We ran DFT-r2SCAN on the interface between VPd2 and 3C-SiC(100) and found that its interface energy is 1.15 J m⁻².
When the interface between Ag3In and AlSb(001) is calculated with DFT-r2SCAN, the interface energy is 0.64 J m⁻².
We ran DFT-r2SCAN on WN on ZnO(0001) and found that its interface energy is -1.28 J m⁻².
We ran DFT-r2SCAN on the interface between Rh2Ge and BeTe(001) and found that its interface energy is 1.03 J m⁻².
When the interface between TiNi2Ga and GaN(0001) is calculated with DFT-r2SCAN, the interface energy is 2.03 J m⁻².
We ran DFT-r2SCAN on ScPd2Ga on diamond(001) and found that its interface energy is 4.29 J m⁻².
When Re3B on diamond(001) is calculated with DFT-r2SCAN, the interface energy is 4.33 J m⁻².
When the interface between C49-TiSi2 and Si(100), with As segregation is calculated with DFT-r2SCAN, the interface energy is 1.34 J m⁻².
We ran DFT-r2SCAN on the interface between Sc3Si5 and SiGe(100) and found that its interface energy is 1.11 J m⁻².
We ran DFT-r2SCAN on the interface between Zr5Si3 and Si(110), with H segregation and found that its interface energy is 0.86 J m⁻².
When the interface between MgB2 and InP(100) is calculated with DFT-r2SCAN, the interface energy is 0.93 J m⁻².
When NbB2 on InAlP2(001) is calculated with DFT-r2SCAN, the interface energy is 1.03 J m⁻².
We ran DFT-r2SCAN on the interface between V3Sb and BAs(001) and found that its interface energy is 1.29 J m⁻².
We ran DFT-r2SCAN on the interface between Ni2B and ZnO(0001) and found that its interface energy is 0.62 J m⁻².
We ran DFT-r2SCAN on the interface between Pt3Zn and 3C-SiC(110) and found that its interface energy is 0.37 J m⁻².
When the interface between OsO2 and 3C-SiC(100) is calculated with DFT-r2SCAN, the interface energy is -2.69 J m⁻².
We ran DFT-r2SCAN on the interface between CoSi2 and Si(110), with La segregation and found that its interface energy is 0.72 J m⁻².
We ran DFT-r2SCAN on the interface between Mo3Si and ZnS(110) and found that its interface energy is 1.63 J m⁻².
We ran DFT-r2SCAN on the interface between Sc3Si5 and Si(110), with Ag segregation and found that its interface energy is 0.83 J m⁻².
When the interface between MgCu2 and AlN(10-10) is calculated with DFT-r2SCAN, the interface energy is 1.79 J m⁻².
We ran DFT-r2SCAN on the interface between CrP2 and InGaP2(110) and found that its interface energy is 1.15 J m⁻².
When the interface between Na and GaAs(110) is calculated with DFT-r2SCAN, the interface energy is -0.73 J m⁻².
We ran DFT-r2SCAN on the interface between TaSi2 and Si(100), with Ti segregation and found that its interface energy is 1.22 J m⁻².
We ran DFT-r2SCAN on the interface between Hf2Ga and InGaAs2(001) and found that its interface energy is 0.13 J m⁻².